DFT results

Within DFT (PBEsol), the (110) surface of zinc-blende InP (F-43m) (4.2 Å film) is found to have an electron affinity of 3.70 eV. In the lab, the (110) surface of InP (F-43m) shows an electron affinity of 4.38 eV (single crystal, (110) face, photoelectric threshold minus gap).